Calculated properties

compound, symmetry, case, method, result
Si (silicon), "P21/m, monoclinic", pressure: 6 GPa, r²SCAN, distance from silicon to the furthest atom in its first coordination sphere 2.350 Å; volume change -5.862 %
CaLaNi2Si4, "Amm2, orthorhombic", -, r²SCAN, distance from silicon to the furthest atom in its first coordination sphere 2.427 Å